Calculated properties

HSE predicts that Ba₂CdBi₂(100) surface (Cmc2₁) (thickness t = 10.0 Å) has a calculated direct band gap of 0.795 eV.

GGA-PBEsol predicts that ordered Mg₀.₅Hg₀.₅Te(110) surface (I-42d) (thickness t = 11.4 Å) has a calculated direct band gap of 1.356 eV.

LDA predicts that a sheet of MoSeTe (Pnnm) (3 layers) has a calculated direct band gap of 1.136 eV.

HISS predicts that ScGa₂AlO₆(001) surface (C2/c) (thickness t = 7.7 Å) has a calculated direct band gap of 5.176 eV.

vdW-DF-cx predicts that BaZnTiSe4 (P4/nbm) has a calculated direct band gap of 2.127 eV.

HLE16 predicts that Ag₂SiSe₃ (Cmc2₁) has a calculated direct band gap of 1.699 eV.

HSE06+D3 gives an isolated sheet of Zr₂TiSe₆ (P-31m) (1 monolayer) a calculated direct band gap of 1.381 eV.

GGA-PBEsol gives the (10-10) surface of CdHgS2 (R-3m) (5.9 Å film) a calculated direct band gap of 0.249 eV.

GAM gives a slab cut parallel to the (001) plane of ZnWO₄ (film thickness ca. 8 Å, Miller indices {101} referred to the underlying tetragonal lattice) a calculated direct band gap of 2.253 eV.

HSE gives the (010) facet of lithium azide (LiN₃) (C2/m) (thickness t = 8.2 Å) a calculated direct band gap of 5.191 eV.

PBEsol+D3(BJ) predicts that ordered Cd₀.₈Zn₀.₂S (Imm2) has a calculated direct band gap of 1.059 eV.

GGA-PBEsol predicts that the (100) surface of InAlSe2 (C2/c) (12.0 Å film) (remark: doubtful: the gap is so narrow that the bands may be crossed or inverted) has a calculated direct band gap of 0.326 eV.

HISS+SOC predicts that an isolated sheet of RhTeBr (C2/m) (2-layer) has a calculated direct band gap of 2.246 eV and an orientationally averaged effective hole mass (harmonic average) of 1.537 m₀.

HSE12s predicts that Li₄OBr₂(100) surface (I4/mmm) (thickness t = 9.7 Å) has a calculated direct band gap of 5.250 eV.

TM predicts that Ag₂O₃ (Fdd2) has a calculated direct band gap of 0.757 eV.

sX-LDA predicts that PbSn₂S₃(11-20) surface (P-3m1) (thickness t = 8.2 Å) has a calculated direct band gap of 1.247 eV.

GGA-PBEsol predicts that a slab cut parallel to the (100) plane of TaAsO₅ (approximately 10 Å thick, indexed in the unit cell of the ordered structure) has a calculated direct band gap of 2.452 eV.

HSE predicts that CsAuH₃(100) surface (I4/mmm) (thickness t = 12.5 Å) has a calculated direct band gap of 4.159 eV.

HSE gives BaCuBiSe₃(010) surface (P2₁/m) (thickness t = 6.2 Å) a calculated direct band gap of 1.568 eV.

LDA predicts that the (101) surface of BaPbCl4 (P4/mmm) (16.3 Å film) has a calculated direct band gap of 3.235 eV.

PBEsol+D3(BJ) gives the (010) surface of Na5Cl4Br (C2/m) (8.0 Å film) a calculated direct band gap of 4.088 eV.

HSE gives K2CdSbH (P21/m) a calculated direct band gap of 1.550 eV.

TASK predicts that a slab cut parallel to the (110) plane of Cs₂Ga₂As₂O (film thickness ~8 Å, plane indexed on the ordered lattice, Tl replacing the outermost Cs atoms) has a calculated direct band gap of 2.331 eV.

LDA predicts that the (010) surface of PbSO3 (P21/m) (10.6 Å film) has a calculated direct band gap of 2.925 eV.